1. Si dangling bond backed by two O and one Si near the SiO<sub>2</sub>/Si(001) interface (model 2), 0.9 Å into the amorphous SiO2 from interface 1, total charge 0, reaction: Si• + HF → Si-F + H: LC-ωPBE (remark: one path at one site in one model; a route with other bond changes is lower; the released atom ends up bonded, not free; an end point may not be fully relaxed; more than one step, with one saddle converged; not checked against measurements) saddle-point energy relative to the neutral dangling bond and HF at infinite separation 0.87 eV